Task: estimate the HSE06 on r2SCAN geometries result for a Zn atom (neighbours O at 1.90, 1.96 and 1.96 Å; nearest metal Zn at 2.69 Å; 2.03 Å from the defect) at an O vacancy (charge +1; the missing O was bonded to 4 Zn; nearest metals Zn at 1.8 Å, Zn at 1.9 Å, Zn at 2.0 Å, Zn at 2.5 Å and Zn at 3.2 Å) in amorphous indium-zinc oxide (1:5 In:Zn) (remark: not checked against measurements; a learned potential made the glass; the isotropic part lacks core polarization; this form is never the stable one in HSE06).
Answer: ⁶⁷Zn isotropic hyperfine parameter A_iso 102 MHz, smallest-magnitude ⁶⁷Zn A-tensor principal component 94.0 MHz, principal value of A(⁶⁷Zn) with the second-largest magnitude 97.0 MHz and largest-magnitude ⁶⁷Zn A-tensor principal component 115 MHz